Simulation summary

formula & system & method & remark & Q$_{Bader}$ of Hf (ground state) [e] & atoms-in-molecules (AIM) charge on Hf with the core vacancy present and its charge counted [e] & adsorbate Bader electron gain in the core-hole state (overstates charge transfer) \\
\hline
amorphous SiO$_{2}$ terminated with 2.1 OSiMe3 and 2.1 OH per nm² & Hf atom (bonded to 4 F, and to 2 O of the surface) of intact adsorbed HfF4, 0.69 nm⁻² coverage & r2SCAN on r2SCAN+rVV10 geometries & one small patch, and a learned potential made the glass; the surface is metastable, as it has a lower form & 2.74 & 3.00 & 0.19 \\